Calculated properties

We ran r²SCAN on TaMnB2 (space group No. 38) (ε_biax = +0.75% in the (010) plane) and found that its density of states within about 0.2 eV of the Fermi energy is 0.259 states/eV per atom, its mean magnitude of the group velocity on the Fermi surface is 4.099 10⁵ m/s, its spin polarisation in the vicinity of the Fermi level is 18.12 % and its largest atomic spin magnetic moment is 2.411 Bohr magnetons.

When LaO (space group Fm-3m) (on the lattice of NdO) is calculated with rSCAN, the density of states within about 0.2 eV of the Fermi energy is 0.453 states/eV per atom and the mean magnitude of the group velocity on the Fermi surface is 7.632 10⁵ m/s.

We ran r²SCAN on simple cubic Sb (remark: doubtful) and found that its density of states within about 0.2 eV of the Fermi energy is 0.474 states/eV per atom.

We ran r²SCAN on CdZn (space group P-6m2) and found that its density of states within about 0.2 eV of the Fermi energy is 0.248 states/eV per atom and its mean magnitude of the group velocity on the Fermi surface is 12.81 10⁵ m/s.

We ran PBEsol on ZrW2N3 (space group I4/mmm) and found that its density of states within about 0.2 eV of the Fermi energy is 0.512 states/eV per atom.

We ran r²SCAN on WPdGe (space group No. 189) (at the lattice parameters of TiPdGe) and found that its density of states within about 0.2 eV of the Fermi energy is 0.743 states/eV per atom.

We ran LDA on Si (space group No. 221) and found that its density of states within about 0.2 eV of the Fermi energy is 0.421 states/eV per atom and its mean magnitude of the group velocity on the Fermi surface is 13.12 10⁵ m/s.

We ran PBE on KAlHf2O6 (space group No. 225) and found that its density of states within about 0.2 eV of the Fermi energy is 0.487 states/eV per atom, its G_VRH is 69.20 GPa, its E_VRH is 179.6 GPa, its second-order elastic constant C11 is 307.3 GPa, its second-order elastic constant C12 is 68.11 GPa and its second-order elastic constant C44 is 47.18 GPa.

We ran revTPSS on TaWRu3Co3 (space group P4mm) (-1.5% biaxial strain in the (001) plane) and found that its density of states within about 0.2 eV of the Fermi energy is 0.771 states/eV per atom, its elastic strain energy is 8.218 meV/atom and its average in-plane stress (tensile positive) is -7.051 GPa.

We ran PBEsol on Si2CGe (space group No. 160) and found that its density of states within about 0.2 eV of the Fermi energy is 0.240 states/eV per atom and its mean magnitude of the group velocity on the Fermi surface is 8.282 10⁵ m/s.

When Mo3Cr3Si2 (space group No. 155) (-3% [0001] uniaxial strain) is calculated with PBEsol, the density of states within about 0.2 eV of the Fermi energy is 0.641 states/eV per atom, the elastic strain energy is 13.31 meV/atom and the uniaxial stress σ (positive in tension) is -10.88 GPa.

We ran PBEsol on a sheet of ordered Ta0.5Nb0.5Te2 and found that its density of states within about 0.2 eV of the Fermi energy is 0.960 states/eV per atom.